formula	system	functional	conduction band minimum below the vacuum level [eV]
perovskite FeTiO₃(110) surface	Fe termination above O and O, from the bulk band edges	r²SCAN+U	4.2